1. the gas-phase dissociative ionization e⁻ + SiMe2Ph → SiMePh⁺ + CH3 + 2 e⁻: PBE0-D3(BJ)//ωB97X-D3(BJ) (remark: not checked against measurements) reaction threshold energy from thermochemistry at 0 K 10.01 eV
2. bimolecular gas-phase exchange GaF3 + Al(C2H5)3 → Ga(C2H5)F2 + Al(C2H5)2F: PW6B95-D3(BJ)//ωB97X-D3(BJ) (remark: not checked against measurements) H(products) − H(reactants) at 298 K -148.4 kJ mol⁻¹
3. gaseous bis(hexafluoroacetylacetonato)palladium (Pd(hfac)2), C atom (bonded to O and 2 C; one of 4 alike), isolated molecule: r²SCAN ΔSCF on r²SCAN+rVV10 geometries (remark: its lab check passed, but lacked some of these elements) vacuum-referenced C 1s core-level binding energy calibrated against one experimental peak 293.77 eV, C 1s CLS relative to C coordinated to 4 H in an isolated CH4 molecule 2.93 eV, C 1s initial-state shift vs. C bound to 4 H in CH4(g) 4.65 eV, C 1s core-level shift minus its initial-state part, relative to C bonded to 4 H in gas-phase CH4 -1.72 eV
4. adsorbed SiHI2 on Si-terminated NbSi2(10-12): rev-vdW-DF2 (remark: some starts fell apart, so it may be short-lived) shortest Si–Nb bond length between adsorbate and surface 2.57 angstrom, shortest I–Si bond length between adsorbate and surface 3.11 angstrom, shortest I–Nb bond length between adsorbate and surface 3.13 angstrom, longest I–Si bond in the adsorbed species 2.68 angstrom, internal Si-H bond length of the adsorbate 1.50 angstrom
5. one Cr atom on free-standing monolayer 1T-HfSe2 with two Se vacancies, one in each face and as close as they can be, where it lands: r²SCAN+rVV10 (remark: this method missed its lab check) atom-to-midplane distance of the sheet 1.71 angstrom
6. bare (001) surface of C54-TiSi2, Si atom (bonded to N and 3 C) of intact adsorbed SiMe3(NMe2), adsorbate coverage of 0.64 per nm²: r²SCAN on r²SCAN+rVV10 geometries (remark: the thin slab distorts; the surface is metastable, as it has a lower form; a bond of the surface opens) ground-state q_Bader(Si) 2.83 e
7. free-standing (100) slab of polar orthorhombic (Pca21) HfO2 with 2 cation layers, polar axis: c, adsorbed H2O: 2 per face, cell area: 25 Å²: r²SCAN+rVV10 (remark: not checked against measurements; sensitive to the arrangement of H) absolute difference in E_vac between the top and bottom surfaces 0.00 eV
8. gas-phase fragmentation of the WCl3Br2⁻ anion to WCl2Br2⁻ and atomic chlorine: ωB97M-V//ωB97X-D3(BJ) (remark: not checked against measurements; far from the other functionals) D(0 K) 3.91 eV
9. the aqueous equilibrium [In(HO2)2(H2O)4]⁺ + HO2⁻ ⇌ [In(HO2)3(H2O)3] + H2O, ligand, in any protonation state: peroxide: PBE0-D3(BJ)/SMD//B3LYP-D4 with 12 explicit outer waters (remark: the same calculation in ωB97M-V/SMD missed its lab check; the method's mean absolute error on like measurements is 2.2 log units; a structure keeps a stray imaginary mode) log₁₀ K_bind (25 °C) 4.2
10. gas-phase dissociation IrCp(py) → IrCp + pyridine, py: pyridine: ωB97M-V//ωB97X-D3(BJ) (remark: not checked against measurements) ΔE_diss(0 K) 3.53 eV
11. electron-induced dipolar dissociation (DD) of an isolated Fe(O2CH) molecule into Fe⁺ and [O2CH]⁻: PBE0-D3(BJ)//ωB97X-D3(BJ) (remark: not checked against measurements; a ground state's spin is unsure) reaction threshold energy from thermochemistry at 0 K 8.08 eV
12. threefold-coordinated Si atom with one dangling bond and three Si neighbours, near the interface between Al2O3 and Si(001), 0.5 Å into the Si from interface 2, the lower (001) face of Si against Al2O3, total charge +1, reaction: Si-H + H on an anion → bare Si + H2: r²SCAN + harmonic transition-state theory (remark: one path at one site in one model; only H's modes are counted, with one too many at the saddle; no tunnelling; the same calculation in HSE06 missed its lab check) ratio of forward rate constants for H and D, kf(H)/kf(D), at 125 °C 2.6, ratio of forward rate constants for H and D, kf(H)/kf(D), at 400 °C 1.6, ratio of reverse rate constants for H and D, kr(H)/kr(D), at 125 °C 1.4, ratio of reverse rate constants for H and D, kr(H)/kr(D), at 400 °C 1.3
13. non-crystalline In-Ga oxide of metal composition In:Ga = 1:2, O atom (bonded to 2 In and 1 Ga; 2.71 Å from the defect) at an O vacancy holding one H (charge +1; as H on metal; the missing O was bonded to 1 In and 2 Ga; nearest metals Ga at 1.9 Å, Ga at 2.0 Å, In at 2.3 Å, In at 3.3 Å and Ga at 3.5 Å): HSE06 on r²SCAN geometries (remark: such values missed their lab check; a learned potential made the glass) NQCC C_Q for ¹⁷O 4.21 MHz
14. ZB Al0.75Sc0.25N:Be (Be on 12.5% of cation sites, compensating V_N on 4.17% of N sites), 0 GPa, Al30Sc12Be6N46 quasirandom supercell, single configuration: r²SCAN+rVV10 cell volume per cation 22.20 Å3
15. pseudomorphic Rh on Ag(110), 1 monolayer: r²SCAN+rVV10 electron work function 4.60 eV, shortest interfacial bond length to substrate Ag 2.69 angstrom, mean Bader charge per first-layer atom -0.08 e, size of the outermost atomic layer's Hirshfeld spin moment, per atom 1.12 μB, d-band center of the topmost atomic layer (EF = 0) -1.27 eV
16. clean Si(001)-2×1, reaction PH3(g) → PH2* + H* (dissociative adsorption) at neighbouring atoms of two dimers in one row (bare Si and bare Si), 2.36 nm² cell: r²SCAN+rVV10 (remark: the path was followed in a higher electronic state) formed P-Si bond length in the final state (FS) 2.27 angstrom, formed H-Si bond length in the final state (FS) 1.49 angstrom